NaHg2GaSe3S [Cm]
functional: r2SCAN
direction-averaged hole mass mh (harmonic mean): 0.294 m_0

Cs₂SnCl₅Br [I4mm, No. 107], on the lattice of Cs2GeCl5Br
functional: r2SCAN
remark: doubtful
direction-averaged hole mass mh (harmonic mean): 1.349 m_0

NaCdCO3F [P-6m2]
functional: r2SCAN
remark: doubtful
direction-averaged hole mass mh (harmonic mean): 6.264 m_0

PNO₂F₆ [C2/m, No. 12], +2% biaxial strain in the (001) plane
functional: r2SCAN+D3(BJ)
remark: doubtful
direction-averaged hole mass mh (harmonic mean): 9.236 m_0
ΔE vs. the undeformed cell: -0.122 meV/atom

SbGaO₃ [Cm, No. 8]
functional: r2SCAN
direction-averaged hole mass mh (harmonic mean): 1.442 m_0
median energy of optical excitations: 7.415 eV

CsIrS₂ [R3m, No. 160]
functional: MVS
direction-averaged hole mass mh (harmonic mean): 1.085 m_0

GeZr₃SnO₁₀ [R3m, No. 160], on the lattice of HfZr3SnO10
functional: r2SCAN
direction-averaged hole mass mh (harmonic mean): 2.228 m_0

Ca₆SO₂Br₆ [P3̄1m, No. 162], on the lattice of Ca6SO2Cl6
functional: r2SCAN+D3(BJ)
direction-averaged hole mass mh (harmonic mean): 0.692 m_0
Voigt–Reuss–Hill shear modulus: 25.84 GPa
modulus of elasticity (Hill average): 67.19 GPa
C11: 94.40 GPa
C12: 39.68 GPa

CdNi₂Br₆ [P3̄1m, No. 162]
functional: HSE06
remark: doubtful
direction-averaged hole mass mh (harmonic mean): 0.881 m_0

B7N4P3 [I-4m2], +1% uniaxial strain along [100]
functional: PBEsol
direction-averaged hole mass mh (harmonic mean): 0.305 m_0
ΔE vs. the undeformed cell: 1.252 meV/atom
axial stress under uniaxial loading (tensile positive): 5.129 GPa

Ge₂SnSiO₈ [Pmmm, No. 47], +2% uniaxial strain along [001], other dimensions held
functional: PBEsol
direction-averaged hole mass mh (harmonic mean): 1.514 m_0
ΔE vs. the undeformed cell: 5.208 meV/atom
axial stress under uniaxial loading (tensile positive): 8.667 GPa

tungsten bronze K₂LaNb₅O₁₅, -2.4% biaxial strain in the (001) plane
functional: HSE06
remark: doubtful
direction-averaged hole mass mh (harmonic mean): 2.171 m_0